Simulation summary

HfSn$_{2}$S$_{2}$Se$_{4}$ (#156) by rVV10 => theoretical width of the largest electronic gap close to E$_{F}$ 0.463 eV, theoretical energy gap between occupied and unoccupied states 0.463 eV
CsRb$_{2}$Au$_{3}$As$_{2}$ (#166), zinc substituting for gold (ZnAu), on 1 of 12 sublattice sites by HSE06 hybrid DFT => theoretical width of the largest electronic gap close to E$_{F}$ 1.706 eV, theoretical energy gap between occupied and unoccupied states 0.000 eV
NaMgSb (P4/nmm) by DFT-LDA => theoretical width of the largest electronic gap close to E$_{F}$ 0.979 eV, theoretical energy gap between occupied and unoccupied states 0.979 eV
GeS$_{2}$ (germanium disulfide) (#122), rhodium substituting for germanium (RhGe), on 1 of 10 sublattice sites by HSE06 hybrid DFT => theoretical width of the largest electronic gap close to E$_{F}$ 1.024 eV, theoretical energy gap between occupied and unoccupied states 0.671 eV, net magnetic moment of the simulation cell (spin only) 1 μB, maximum local spin moment 0.465 μB; vs expt.: undoped GeS2 (phase not stated): band gap = 3.4 eV